Calculated properties

[BEEF-vdW] Fe2CoNi2 (R-3m) (remark: doubtful: it includes the strain energy of another functional's geometry): ΔE_f = 0.02 eV/atom
[DFT (LDA)] NbCo (Pnma), (001) surface, 5.0 Å film: calculated VBM–CBM gap = 0.00 eV
[r2SCAN+D3(BJ)-ATM] BaMg2As2O8 (R-3, No. 148), neutral interstitial xenon atom (Xe_i), 52-atom simulation cell, with respect to the elemental phases: formation energy E_f = 6.33 eV
[HSE12s] WMoO4 (C2/m, No. 12), antimony substituting for molybdenum (Sb_Mo), 1 of 6 replaced: density of electronic states g(E) within roughly 0.4 eV on either side of the Fermi level = 0.137 states/eV per atom
[DFT (r2SCAN)] MgCd4S3Se2 (Cm), Bi substituting for Cd (next to 4 Se), 1 in 12: substitution energy E_sub = 2.32 eV
[hybrid DFT (HSE06)] Hf2Zn(100) surface (I4/mmm, No. 139), 9.6 Å slab (remark: doubtful: it includes the strain energy of another functional's geometry): γ_surf = 2.04 J/m2
[vdW-DF2] MgTbNi (Cmcm, No. 63): density of electronic states g(E) within roughly 0.2 eV on either side of the Fermi level = 1.284 states/eV per atom, spin polarization P close to the Fermi level = -45.44 %, maximum local spin moment = 5.705 Bohr magnetons
[HSE06+D3(BJ)] VSe2 (Cmce, No. 64) (remark: doubtful): calculated VBM–CBM gap = 0.37 eV
[DFT (r2SCAN)] SbS2, selenium substituting for sulfur (Se_S) (next to 1 Sb) in a sheet, 1 of 20 replaced: substitution energy E_sub = 0.12 eV
[DFT-PBEsol] CoAuCu4Sn6(10-10) surface (P-3m1, No. 164), 10.6 Å slab: workfunction = 4.33 eV
[optPBE-vdW] beta-Cr2N(10-10) surface, 16.3 Å slab: workfunction = 4.55 eV [experiment: Cr2N (P-31m): work function 3.45 eV (film, 298 K, ion-plasma coating on steel, glow-discharge cleaned, contact potential difference)]
[r2SCAN+rVV10] BaMg2FeH8 (P-3m1), Cu substituting for Mg, 1 in 6: calculated largest spacing between adjacent energy levels near the Fermi level = 1.319 eV, calculated energy gap between occupied and unoccupied states = 0.216 eV
[DFT (r2SCAN)] TiTaRu2 (Cmmm, No. 65), nickel substituting for ruthenium (Ni_Ru) (site 1 of 2), 1 of 12 replaced: substitution energy E_sub = 0.55 eV
[hybrid DFT (HSE06)] Ti6CBi2 (I4/mmm), (101) surface, 4.8 Å film: ionisation energy = 4.20 eV
[DFT (r2SCAN)] ZnAl3(010) surface (C2/m, No. 12), 5.6 Å slab: γ_surf = 0.96 J/m2
[MS-B86bl] Ti2InN MAX phase, hafnium substituting for titanium (Hf_Ti), 1 of 16 replaced (remark: doubtful: it includes the strain energy of another functional's geometry): substitution energy E_sub = 0.21 eV